At the HSE06 level, a silicon vacancy with 4 added hydrogen atoms near the interface of HfO2 on silicon(001) (3.1 Å into the Si from interface 1, the upper (001) face of Si against HfO2) (remark: one site in one model; includes a wider rearrangement of the stack; its rebonding leaves an atom further out short of a bond; not checked against measurements) shows a binding energy (positive if bound) relative to 4 separate atoms of interstitial H 7.9 Å into the Si (Fermi level at mid-gap of Si) of 7.67 eV.